Calculated properties

| Crystal | Method | Remark | Energy of the quintet relative to the singlet [kJ/mol] |
|---|---|---|---|
| gaseous [Mo(OMe)4]2 | ωB97M-V//PBE0-D3(BJ) | spin-contaminated; a ground state's spin is unsure | 4.9 |